Simulation summary

| compound | symmetry | theory | theoretical VBM–CBM gap [eV] |
|---|---|---|---|
| orthorhombic CaLuB3O7 | Cmm2 | DD-r2SCANH with spin-orbit coupling | 9.44 |